First-principles data

PBE+U run on MnP3O9 (Cc) finished: magnetization M = 0.31 μB per atom